r²SCAN+U predicts that Cs$_2$F$_5$HV$_2$ [#40] has a magnetization M of 0.00 Bohr magnetons per atom.
r²SCAN+rVV10 gives H$_2$NbO$_6$U [#7] a magnetization M of 0.00 Bohr magnetons per atom.